DFT results

trigonal ordered Hg₀.₂₅Cd₀.₇₅S₀.₅Te₀.₅ (P3m1, trigonal); GGA-PBEsol (remark: without LO-TO splitting); ω_max(Γ): 273 cm⁻¹
monoclinic Ag₂Ca₂SrZn (C2/m, monoclinic); BEEF-vdW (remark: doubtful: it includes the strain energy of another functional's geometry); mixing energy relative to Ca₃Ag₂Zn and Sr₃Ag₂Zn in the Cmmm structure: 12.65 meV atom⁻¹
In3Al2GaSb6 (P31m), +1.5% biaxial strain in the (0001) plane; SevenNet-0 (machine-learned potential); strain energy per atom: 2.871 meV atom⁻¹; average in-plane normal stress (+ tensile, − compressive): 0.934 GPa
tetragonal GeMn₂Ni (P4/mmm, tetragonal); GGA-PBEsol; total magnetic moment per atom: 1.16 μB per atom
rhombohedral BNbSe (R3̄m, rhombohedral), +1.5% uniaxial strain along [1-100], other dimensions held; rVV10; DOS within ~0.2 eV of E_F: 0.243 states/eV per atom; strain energy per atom: 2.756 meV atom⁻¹; uniaxial stress (tension positive): 3.693 GPa
orthorhombic Hf₂NiPt (Amm2, orthorhombic); r²SCAN; lattice parameter along the a axis: 4.154 angstrom; length of lattice vector b: 3.333 angstrom; unit cell dimension c: 10.08 angstrom; mass density: 14.53 g cm⁻³; average nearest-neighbor distance: 2.689 angstrom
orthorhombic Lu₂O₇TaY (Cmcm, orthorhombic); SevenNet-l3i5 (machine-learned potential); K_0: 167 GPa
tetragonal ordered Cs₁.₅Rb₀.₅Te (P4̄m2, tetragonal), +0.75% biaxial strain in the (001) plane; PET-OMat-S (machine-learned potential) (remark: without LO-TO splitting); ω_max(Γ): 72 cm⁻¹
monoclinic Br₂Cl₂Hf (P2/c, monoclinic); r2SCAN+D3(BJ); volume: 30.3 Å³ per atom
TaRh (P2/m); GGA-PBEsol; K_0: 257 GPa
trigonal Fe₂O₉PbSr₃ (P3̄m1, trigonal); PBEsol+DMFT; theoretical band gap E_g: 0.00 eV
rhombohedral GaLa₄Mg₃ (R3̄m, rhombohedral); HSEsol+SOC; DOS within ~0.2 eV of E_F: 0.854 states/eV per atom